DFT results

With r2SCAN+rVV10, we obtain for the reaction PH3(g) → PH2* + H* (dissociative adsorption; PH2 goes to the Ga atom and H to the N atom) at two bonded surface atoms (bare Ga and bare N) on clean GaN(11-20) (1.14 nm² cell) a d_P–Ga (newly formed bond, final state) of 2.32 Å and a d_H–N (newly formed bond, final state) of 1.02 Å. Calculations on the F-modified AlN(0001) surface (3 F per 4 top Al) after exchanging 1.0 N per nm² for 3 F each (1.00 nm^2 surface supercell) with r2SCAN+rVV10 (remark: a rebuilt layer, which a real surface needn't reach; the polar slab has an unscreened field) yield a mean net atomic charge (Bader) of added F with 1 Al neighbours of -0.88 e and a mean bonded F-Al interatomic distance, added F attached to 1 Al of 1.661 Å. With RPBE//r2SCAN+rVV10, we obtain for the removal of one surface atom as TiF4(g) on rearranged form of bare C54-TiSi2(001), after adsorbing 7.7 F per nm² (1.57 nm² cell) (remark: not checked against measurements; a rebuilt layer, which a real surface needn't reach; an upper bound) an energy of removal at the most favourable site found, using surface ligands where any are needed of 1.07 eV. Calculations on the mean spectrum of 64 random O atoms in amorphous In-Ga-O with In:Ga = 2:1 (defect-free model, absolute energies fixed by the experimental peak of ZnO, 1 eV broadening applied) with LAK with a full core hole on r2SCAN geometries (remark: not checked against measurements; a learned potential made the glass) yield an O K-edge XANES peak height (absolute cross section, peak 1 of 2) of 0.93 Mb and a X-ray absorption cross-section σ at the 2nd of 2 O K-edge peaks of 0.70 Mb. With HSE06 on r2SCAN+rVV10 geometries, we obtain for Be and Si co-doped wurtzite GaN (16.7% and 16.7% of cation sites, respectively) (no applied stress, one quasirandom Ga$_{32}$Be$_8$Si$_8$N$_{48}$ supercell, single-domain homogeneous reversal by way of the h-BN-type structure) (remark: not checked against measurements) a polarization reversal barrier of 485.7 meV per formula unit. With PBE0-D3(BJ)//ωB97X-D3(BJ), we obtain for the gas-phase protolysis Sb(N(CH3)2)3 + CH3OH → Sb(N(CH3)2)2(CH3O) + HN(CH3)2 (remark: the same calculation in ωB97M-V missed its lab check on activation energies) an enthalpic barrier at 298 K from infinitely separated reactants along the singlet reaction path of 4.2 kJ/mol. Calculations on an ordered monolayer of the silanetriol C18H40O3Si (O-H* + R-Si(OH)3 → O-Si(OH)2R* + H2O, R = octadecyl) on hydroxylated monoclinic HfO2(-111), with 2.3 terminal OH and 2.3 bridging OH per nm² (2.29 molecules per nm², 1 per cell) with rev-vdW-DF2 (remark: not checked against measurements; the silanes aren't cross-linked; protons moved, so the layer isn't quite the equation's product; includes a rearrangement of the surface) yield an energy of reaction per attached molecule starting from the unfunctionalised substrate and the gas (negative if downhill) of -3.00 eV and a reaction energy per unit area relative to the uncoated surface and gas-phase molecules (negative = favorable) of -6.9 eV/nm². Calculations on interstitial H near the interface of amorphous HfO2 on monolayer WS2 (0.4 Å into the monolayer WS2 from interface 2, bonded to 1 O at charge +1, bonded to 1 Hf at charge -1) with r2SCAN+rVV10 (remark: one site in one model; the same calculation in HSE06 missed its lab check) yield an effective electron correlation energy, U_eff, of the defect in charge state 0 of -2.91 eV.